First-principles data

Y2Si3 [Cmcm] | r²SCAN | average volume per atom 20.0 A^3/atom
NaHfO5As [C2/c] | HSE | calculated min. direct gap 5.01 eV | calculated band gap including spin-orbit coupling 5.01 eV
SrB2O3F2 [P21/c] | r²SCAN | net magnetic moment μ 0.00 μB/atom
KNa2As [Pmmn] | HSEsol | average volume per atom 29.1 A^3/atom